Calculated properties

* TaNbAsP in No. 44, under biaxial strain of +3% in the (010) plane, other dimensions fixed: DFT (PBEsol) mean Fermi velocity 3.207 10⁵ m/s, energy relative to the unstrained cell 35.38 meV/atom, mean in-plane stress, positive in tension 11.04 GPa